Calculated properties

compound  case  theory  remark  harmonic frequency ω [cm-1]  harmonic frequency with H replaced by D [cm-1]
α-cristobalite SiO<sub>2</sub>(101) surface with 4.9 single silanol groups per nm²  band of the Zn-C stretch of CH2 bonded to C and Zn (one mode per cell) at the reacting site after the step O-SiMe3* + ZnEt2 → O-ZnEt* + SiMe3Et (earlier: SiMe3(NMe2) binds at O-H and loses NMe2 as HNMe2), A<sub>cell</sub> = 1.6 nm²  r2SCAN+rVV10  such values missed their lab check in r2SCAN+rVV10; the product may have lower forms; less sure, as it couples to atoms that were held  520  480